## face-centered cubic Al(100)/orthorhombic AlGaN2(010) [wurtzite (10-10)] interface, coincidence cell 4
r²SCAN+rVV10 with HSE06 band edges results
remark: this method failed a lab check: a barrier's change between two metals on one substrate
electron barrier: 1.76 eV
hole barrier: 2.62 eV

## film of sulvanite-type Cu3VSe4(100) on matlockite-type NdOCl(001)
r²SCAN+rVV10 with HSE06 band edges results
remark: 4f levels left out
valence offset (film less substrate): 2.64 eV
conduction offset (film less substrate): -1.60 eV

## P4/nmm BiOCl(001) on Cmc21 Bi2SiO5(100)
r²SCAN+rVV10 results
shortest distance across: 2.99 Å
interface dipole: -0.375 eV

## Be1 Ca1 F17 H4 Li3 Lu3 N1 (space group R3)
r²SCAN results
strain at the best match to GaN(0001) that keeps its symmetry: 2.0 %
smallest cell that fits GaN(0001) within 2%: 114 Å²
strain at the best simple match to GaN(0001) that keeps its symmetry: 2.0 %
strain at the best simple match to GaN(0001): 2.0 %